{"compound": "GaReI6", "space_group": "No. 2", "method": "r2SCAN+rVV10", "crystal density [g cm⁻³]": 5.08, "ΔE vs. competing phases [meV per atom]": 32, "cohesive energy of the solid [eV per atom]": 2.74}